DFT results

According to r2SCAN, MoSc2N4 (P2/c) has a magnetic moment per atom of 0.00 μB per atom.
According to r2SCAN+U+rVV10, CrC3O6 (R-3c) has a magnetic moment per atom of 0.00 μB per atom.
According to r2SCAN+rVV10, PbRbCl3 (I4mm) has a magnetic moment per atom of 0.00 μB per atom.
According to r2SCAN+rVV10, TaCO4 (C2/m) has a magnetic moment per atom of 0.00 μB per atom.
According to r2SCAN, Sn4AuCs3 (P-4m2) has a magnetic moment per atom of 0.00 μB per atom.
At the r2SCAN+U level, ZrNi2O4 (P4/mmm) shows a magnetic moment per atom of 0.00 μB per atom.
At the r2SCAN level, In2TiGe (P21) shows a magnetic moment per atom of 0.00 μB per atom.
At the r2SCAN+rVV10 level, Zn2HgTe3 (Cc) shows a magnetic moment per atom of 0.00 μB per atom.
According to r2SCAN, MnGeO4 (Pmma) has a magnetic moment per atom of 0.00 μB per atom.
At the r2SCAN level, Hf2Si (Pnma) shows a magnetic moment per atom of 0.00 μB per atom.
At the r2SCAN level, Ba2CoNi4Ge4 (C2/m) (remark: the magnetic order is undecided) shows a magnetic moment per atom of 0.15 μB per atom.
At the r2SCAN level, TiU2C2 (Cmcm) shows a magnetic moment per atom of 0.00 μB per atom.
At the r2SCAN+U level, Na2MnNb2O5 (R3m) shows a magnetic moment per atom of 0.00 μB per atom.
At the r2SCAN+U level, CrMnBaO6 (P21/m) shows a magnetic moment per atom of 0.00 μB per atom.
At the r2SCAN level, In2SrGeO6 (Ibca) shows a magnetic moment per atom of 0.00 μB per atom.
According to r2SCAN, Ir3MgCa4O14 (R-3m) (remark: the magnetic order is undecided) has a magnetic moment per atom of 0.24 μB per atom.